Calculated properties

With HSE06 on r²SCAN geometries, we obtain for a Ga atom (bonded to 6 O at 1.97 to 2.20 Å) in a-Ga-Zn-O (cation ratio Ga:Zn = 5:1) (defect-free, quenched sample 3) (remark: such values missed their lab check; a learned potential made the glass) a ⁷¹Ga quadrupolar coupling constant C_Q of -8.4 MHz. Calculations on a Ga atom (bonded to 5 O; 3.11 Å from the defect) at an O vacancy (charge 0; the missing O was bonded to 3 Ga; nearest metals Ga at 1.4 Å, Ga at 1.7 Å, Ga at 2.8 Å, Ga at 3.1 Å and Ga at 3.3 Å) in a-In-Ga-O (cation ratio In:Ga = 1:5) with LAK on r²SCAN geometries (remark: such values missed their lab check; a learned potential made the glass; includes a lasting rearrangement of the glass) yield a ⁷¹Ga quadrupolar coupling constant C_Q of 8.9 MHz.